Calculated properties

r2SCAN+rVV10 predicts that InAlNbSe5 (space group Pc, No. 7) has a largest site-resolved magnetic moment of 0.51 μ_B, a net magnetization of 0.00 T and an E(lowest non-FM order) − E(FM) of -8 meV per magnetic atom.
r2SCAN+U predicts that BeMn2F6 (space group I41/acd) has a largest site-resolved magnetic moment of 4.29 μ_B, a net magnetization of 0.00 T and an E(lowest non-FM order) − E(FM) of -8 meV per magnetic atom.